Calculated properties

Formula  Space group  Functional  Result
sodium calcium manganese fluoride (Na2CaMnF6)  R3, #146  r²SCAN+U  mean spins with what they induce (Mn) 5 μB
FeNbO3F  P2_1/m, #11  r²SCAN+U  mean spins with what they induce (Fe) 4 μB
magnesium manganese scandium oxide (MgMnSc2O6)  R-3, #148  r²SCAN+U  mean spins with what they induce (Mn) 3 μB
titanium bromide (TiBr3)  P-1, #2  r²SCAN+U+rVV10  mean spins with what they induce (Ti) 1 μB